rev-vdW-DF2//r²SCAN+rVV10 gives the etch step (*Si)SnF3 + F(g) → *Si• + SnF4(g) (F• breaking the last Sn-Si back bond, from the Sn side; once the site has reacted with 2 F2; Sn in place of the reacting Si atom) on mono-F-terminated Si(100)-(2×1) (one F bonded to each dimer atom) (1.18 nm² cell) (remark: not checked against measurements) a reaction energy at infinite separation of both reactants and products of -2.45 eV.
RPBE-D3//r²SCAN+rVV10 gives adsorbed SiHCl3 on clean GaN(10-10) (coverage 1.01 per nm², reacted: split into SiHCl2 (on Ga and N) and Cl (on Ga), 1 Si-Cl bond opened) (remark: not checked against measurements; other products may be lower) a reactive adsorption energy from the gas (negative if exothermic) of -2.78 eV.
PBEsol on HSE06 geometries gives Ga replacing Hf neighboring an O-site vacancy in HfZrO4 in Pc (polar orthorhombic phase, Hf and Zr in alternate (001) planes, charge 0, spin 1/2, on the O site with 2 Hf and 1 Zr at a mean 2.11 Å, about C1 symmetry, nucleus: Hf with 6 O at 2.00 to 2.23 Å, 3.97 Å from the atom with the most spin) (remark: this charge is never the stable one) an integrated spin magnetization in the atom's Voronoi volume of 0.053 electrons.
HSE predicts that interstitial O near the interface of amorphous La2O3 on amorphous SiO2 (3.3 Å into the amorphous La2O3 from interface 1, bonded to 3 La + 1 O at charge 0, bonded to 4 La at charge -2) (remark: one site in one model; the defect moves or rebonds away from this site; not converged with the cell's size; this method missed its lab check) has a (0/-2) charge transition level above the a-La2O3 VBM of 1.76 eV, a CTL (0/-2) depth below the a-La2O3 CBM of 2.96 eV, a (0/-2) charge transition level above the a-SiO2 VBM of 3.87 eV and a CTL (0/-2) depth below the a-SiO2 CBM of 3.60 eV.
r²SCAN gives PtAl2 in Fm-3m (fluorite-type structure, in uniaxial strain normal to (100), lateral lattice held) (remark: past the first instability in r2SCAN) a true stress in tension at 27% strain of 27.8 GPa, a true stress in tension at 30% strain of 29.1 GPa, a true stress in tension at 33% strain of 30.2 GPa, a true stress in tension at 36% strain of 31.1 GPa, a true stress in tension at 39% strain of 31.6 GPa and a true stress in tension at 42% strain of 32.0 GPa.
r²SCAN+rVV10 predicts that Ti-substituted Pca2₁ Hf0.75Zr0.25O2, 3.12% of cation sites (stress-free, one quasi-random Hf23Zr8TiO64 cell) has a mean atomic charge of Ti from Bader analysis of 2.36 e, a mean atomic charge of Hf from Bader analysis of 2.73 e, a mean atomic charge of Zr from Bader analysis of 2.69 e and a mean atomic charge of O from Bader analysis of -1.36 e.
DD-PBE0 + transition-state theory with r²SCAN prefactors predicts that V_O in amorphous In-Ga-Zn-O (In:Ga:Zn = 5:1:6 at. ratio) (162-atom sample no. 2) (remark: a learned potential made the glass; not checked against measurements; corrected for the glass's own relaxation) has a base-10 logarithm of the defect diffusivity in cm²/s at 200 °C, Fermi energy at the conduction band edge, with trapping at charge 0 of -16.1 and a base-10 logarithm of the defect diffusivity in cm²/s at 300 °C, Fermi energy at the conduction band edge, with trapping at charge 0 of -13.3.
PBEsol on r²SCAN geometries gives amorphous Ru50Zr50 with one added Mg atom (relaxed from the largest voids, mean over sites) (remark: not checked against measurements; a learned potential made the glass) a heat of solution relative to bulk Mg of 0.41 eV.
r²SCAN predicts that an In atom (neighbours O at 2.18, 2.24, 2.28, 2.34, 2.39 and 2.54 Å; H at 1.82 Å; nearest metal In at 3.26 Å; 1.82 Å from the defect) at an O vacancy with one H 2.3 Å away (charge 0; as H on metal; the missing O was bonded to 3 In; the metals nearest to the vacant site are In at 1.9 Å, In at 2.1 Å, In at 2.2 Å, In at 2.9 Å and In at 3.3 Å) in amorphous indium zinc oxide with an atomic In:Zn ratio of 5:1 (remark: a learned potential made the glass; it may ionize in a larger cell; this form is never the stable one in HSE06) has an atomic s spin population ρs in the PAW sphere of 0.006 electrons, a spin-up minus spin-down p occupancy of the atom's PAW sphere of 0.007 electrons and a d-projected spin population within the atomic PAW sphere of 0.003 electrons.
ωB97M-V/SMD//B3LYP-D4 predicts that Ge-Ge bond cleavage in Ge(GeH3)2F-GeH3 (a cluster model of germanium) by OH⁻ in aqueous solution (3 further explicit waters, etchant at 1 mol/L, associative path) (remark: this method missed its lab check; ωB97M-V's barriers for Ge and SiGe are far above those from measured etch rates) has a ΔE‡_elec(gas) contribution to ΔG‡ (25 °C) of 81.3 kJ mol⁻¹, a continuum solvation term of the activation Gibbs energy ΔG‡ at 25 °C of 21.0 kJ mol⁻¹, a zero-point correction to the Gibbs free energy barrier at 25 °C of -12.8 kJ mol⁻¹, a ΔH‡_thermal (25 °C, excl. ZPE) of -4.4 kJ mol⁻¹ and an entropic contribution (−TΔS‡) to the Gibbs free energy of activation at 25 °C of 8.7 kJ mol⁻¹.
transition-state theory with Eckart tunneling on r²SCAN-D4//ωB97X-D3(BJ) gives the gas-phase oxidative addition of HI to RuCl2(CO)2 to form RuHCl2I(CO)2 (remark: the same calculation in ωB97M-V missed its lab check on rates; one step's saddle wasn't found in DFT; may be far slower at low pressure) a log10 k_HPL at 100 °C (k in cm³/molecule/s) of -24.7, a log10 k_HPL at 200 °C (k in cm³/molecule/s) of -22.2, a log10 k_HPL at 300 °C (k in cm³/molecule/s) of -20.5 and a log10 k_HPL at 400 °C (k in cm³/molecule/s) of -19.3.
ωB97M-V/C-PCM//B3LYP-D4 gives the aqueous cleavage of the Ti-N bond of Ti(OH)3-NHTi(OH)3 (a cluster model of the oxidised surface of a nitride of Ti) by oxalic acid (3 further explicit waters, etchant at 1 mol/L, a path on which the metal first binds the new group) (remark: this method missed its lab check; includes the metal's uptake of water; the metal may hold too few waters; forms with a further bridge, which can be much lower, were left out) a Gibbs free energy of association of the separated reactants into the reactant complex at 25 °C of -63.0 kJ mol⁻¹, a first transition-state free energy referenced to the reactants at infinite separation (titanium–oxygen bond formation, 25 °C) of -35.3 kJ mol⁻¹, a relative free energy ΔG of IM1 at 25 °C (bond still intact, new ligand other than water at the metal centre, separated reactants taken as zero) of -71.2 kJ mol⁻¹, a relative free energy of TS2 at 25 °C (Ti-O bond formation, separated reactants taken as zero) of -25.3 kJ mol⁻¹ and a free energy of the third transition state (Ti-N bond breaking) with respect to the isolated reactants at 25 °C of -83.1 kJ mol⁻¹.
r²SCAN ΔSCF gives an O atom (neighbours Zn at 1.91 Å (which has 4 O), Zn at 1.98 Å (5 O), In at 2.06 Å (3 O); 1.89 Å from the defect) at an O vacancy with one H 4.2 Å away (charge -1; as H on metal; the missing O was bonded to 2 In and 2 Zn; the metals nearest to the vacant site are In at 1.6 Å, Zn at 2.0 Å, Zn at 2.5 Å, In at 3.1 Å and Zn at 3.3 Å) in amorphous indium zinc oxide with an atomic In:Zn ratio of 1:2 (remark: not checked against measurements; a learned potential made the glass; it may ionize in a larger cell; metals trap two of the electrons, and in HSE06 such forms are almost never as stable as charge +1; without the cell's charged background, about 0.2 eV higher per unit of positive charge) a ΔBE(O 1s) relative to the O mean in the defect-free film of -1.01 eV.
HSE06 (relaxed in HSE06) gives an interstitial N2 molecule in amorphous In-Ga-Zn oxide (In:Ga:Zn = 4:1:1) (remark: a learned potential made the glass; not checked against measurements; a lower hop is often missed; one hop doesn't show how mobile it is) a standard deviation of the lowest single-hop N2 migration barrier over void-adjacent sites in charge state 0 of 0.70 eV.
r²SCAN gives Ar in an interstitial position in BN in F-43m a Bader charge of the Ar atom in charge state +2 of 0.36 e, a Bader charge of the Ar atom in charge state +1 of 0.02 e, a Bader charge of the Ar atom in charge state 0 of -0.23 e and a Bader charge of the Ar atom in charge state -2 of -0.27 e.
PBEsol ΔSCF on r²SCAN geometries predicts that an O atom (bonded to 3 Al at 1.77 to 1.88 Å; 2.4 Å from the defect's centre; 3.7 Å into the amorphous Al2O3 from the electrode's outer plane) at an O vacancy (2.2 Å into the amorphous Al2O3 from the electrode's outer plane) in a stack of TiN(001)/a-Al2O3/TiN(001) stack (remark: atoms' shifts narrowly missed their lab check; one small model of the interface; the stack has a lower, rebuilt form; the oxide's binding energies are probably too high) has an O 1s core-electron binding energy (CEBE) from the Fermi level, with one-line calibration to experiment of 532.58 eV.
r²SCAN gives an As vacancy near the interface of Al2O3 on cation-terminated In0.5Ga0.5As(001) (4.9 Å into the In0.5Ga0.5As from interface 1, the upper cation-terminated (001) face of In0.5Ga0.5As against Al2O3) (remark: one site in one model; one charge is only metastable; the same calculation in HSE06 missed its lab check) an E(+3/+2) − EV, with EV of In0.5Ga0.5As of -0.25 eV.
r²SCAN on r²SCAN+rVV10 geometries predicts that an F atom (bonded to C, and to Mg of the surface; F-C 1.44 Å, F-surface Mg 2.22 Å; one of 2 alike) of intact adsorbed hexafluorobutadiene on bare MgO(100) (coverage 0.71 per nm²) (remark: at best metastable, as a reacted form is lower) has a Bader charge on F in the ground state of -0.67 e, a final-state Bader charge of F, including the core-hole charge of 0.04 e, an increase in the adsorbate's Bader electron population with the core hole (an overestimate of the charge transfer) of 0.20 and a highest minus lowest initial-state F 1s core-level shift (CLS) among like atoms of 0.60 eV.
B2GP-PLYP-D3(BJ)//ωB97X-D3(BJ) gives gaseous V(NtBu)Br3 (name: tribromo(tert-butylimido)vanadium) (remark: not checked against measurements) an ionization energy (adiabatic) of 9.58 eV.
rev-vdW-DF2 predicts that the reaction Ru(CH2CHCHCH2)(PhEt)* → Ru(PhEt)* + CH2CHCHCH2* on Ru(0001) (PhEt: ethylbenzene) (remark: this method missed its lab check; a bond is so stretched that an adsorbate may be little more than its pieces; DFT didn't follow the whole path) has an energy barrier for the surface reaction from the adsorbed initial state of 0.65 eV.
r²SCAN on HSE06 geometries predicts that Os replacing Zn in ZnO (charge +3, spin 1/2, about Cs symmetry, nucleus: Os with 5 O at 1.79 to 2.07 Å, part of the defect and with the most spin) has an integrated spin magnetization in the atom's Voronoi volume of 0.659 electrons.
RPBE on r²SCAN geometries predicts that Ge replacing Ir in IrSi in Pnma (remark: not checked against measurements) has a dissolution energy of Ge with elemental bulk Ge and Ir as reference states of 1.95 eV.
PW6B95-D3(BJ)//ωB97X-D3(BJ) predicts that an intermediate in the gas-phase oxidative addition of SiH2Cl2 to RuH2(PF3)3 to give RuH3(SiHCl2)(PF3)3 (singlet, with both the old and the new bonds) (remark: not checked against measurements) has a ΔH_298 with respect to the isolated reactants of -127.7 kJ mol⁻¹.
ωB97X-D3(BJ) gives the gas-phase reaction CrO2Cl2 + HI → CrO2ClI + HCl an entropy of activation at 298 K and 1 bar (singlet pathway, from separated reactants) of -141.6 J/(mol K) and a ΔE_ZPE (singlet TS minus separated reactants) of -2.1 kJ mol⁻¹.
HSE predicts that a C-vacancy complex in Ge (at the measured lattice, charge -3, spin 1/2, about Cs symmetry, nucleus: Ge with 4 Ge at 2.45 to 2.46 Å, 5.8 Å from the atom with the most spin, mean of 2 alike) has an integrated spin magnetization in the atom's Voronoi volume of 0.015 electrons, a s contribution to the site's PAW-sphere spin magnetisation of 0.001 electrons and a site-projected net spin of p character (PAW sphere) of 0.009 electrons.
r²SCAN on HSE06 geometries gives La replacing Hf neighboring W replacing Hf in monoclinic HfO2 in P21/c (charge 0, spin 1/2, about C1 symmetry, nucleus: La with 7 O at 2.25 to 2.44 Å, part of the defect, 3.36 Å from the atom with the most spin) (remark: hardly checked against measurements for such a metal; the isotropic part lacks core polarization) an isotropic hyperfine constant a_iso of ¹³⁹La of 12.4 MHz and a lanthanum-139 axial hyperfine parameter b (with A∥ = a + 2b) of 1.23 MHz.
GGA-PBEsol predicts that lattice diffusion of Hf in Ir (remark: the same calculation in r2SCAN missed its lab check) has an E(substitutional Hf) − E(most stable Hf state there) of 0.00 eV and a substitutional hafnium–iridium vacancy pair energy relative to the most stable hafnium state there of 1.75 eV.
transition-state theory on rev-vdW-DF2//r²SCAN+rVV10 predicts that the reaction H* + H* → H2(g) (recombinative desorption) at two bonded surface atoms (In-H and P-H) on otherwise adsorbate-free InP(110) surface (1.47 nm² cell) (remark: r2SCAN+rVV10 missed its lab check on barriers; a higher saddle may lie on the way) has a log10 of k in 1/s for the activated step at a temperature of 400 °C of 1.9, a log10 of k in 1/s for the activated step at a temperature of 550 °C of 4.0 and a log10 of k in 1/s for the activated step at a temperature of 700 °C of 5.4.
G₀W₀@r²SCAN + r²SCAN relaxation energies gives Au replacing Al in YAl3N4 in Cm (an ordered alloy, on the 2a site with 4 N neighbours at a mean 1.96 Å) (remark: spin-orbit coupling matters here, and is left out; less sure for a partly filled d or f shell; the host's gap may be too narrow; not converged with the cell's size; not checked against measurements) a charge-state transition level (-/2-) referenced to the VBM of 1.58 eV.
transition-state theory on rev-vdW-DF2 with r²SCAN+rVV10's prefactor gives one adsorbed H atom on the bare (110) surface of NiAl (remark: the same calculation in r2SCAN+rVV10 missed its lab check on barriers) a hopping rate per path in the easiest direction at 25 °C of 4e+09 s⁻¹, a hopping rate per path in the easiest direction at 100 °C of 2e+10 s⁻¹, a hopping rate per path in the easiest direction at 250 °C of 1.3e+11 s⁻¹ and a hopping rate per path in the easiest direction at 400 °C of 3.7e+11 s⁻¹.
HISS predicts that Si on Hf's site in HfSiO4 in I41/amd (net spin 1 μB at charge +1 and 0 μB at charge 0) (remark: the same atoms are lower as another defect) has a mass-weighted atomic displacement between the relaxed +1 and 0 charge states of 2.79 amu^½ Å and a maximum displacement of any atom between the q = +1 and q = 0 geometries of 0.16 Å.
HISS predicts that interstitial Li near the interface of HfO2/SiO2 on Si(001) (model 2) (2.3 Å into the amorphous SiO2 from interface 3, the second interface of SiO2 with HfO2, bonded to 2 O at charge +1) (remark: one site in one model; shallow levels aren't counted) has a q for all EF within the Si band gap of 1 e.